Calculated properties

According to r2SCAN, Y6AsP3Se2 in C2/m has a CIELAB lightness L* of 57, an a* of 1, a colour coordinate b* of -8 and a chroma C* of 8.

At the r2SCAN+rVV10 level, orthorhombic KNp₂Se₆ in Immm, No. 71 shows a CIELAB lightness L* of 55, an a* of -1, a colour coordinate b* of -3 and a chroma C* of 3.